DFT results

Within HSE06, a zirconium–niobium defect pair (Zr_{Hf}–Nb_{Hf}) in monoclinic HfO2 (charge -1, spin 1, about C1 symmetry, nucleus: Hf with 7 O at 2.04 to 2.26 Å, 3.41 Å from the atom with the most spin) (remark: hardly checked against measurements for such a metal; the isotropic part lacks core polarization) is found to have a ¹⁷⁷Hf Fermi contact hyperfine interaction of 5.67 MHz and a ¹⁷⁷Hf dipolar HFC A_dip (A∥ = A_iso + 2A_dip) of -0.13 MHz.